Calculated properties

## NaLiO2(11-20) surface (P63/mmc), 8.2 Å thick film
DFT (PBEsol) results
EA: 2.1 eV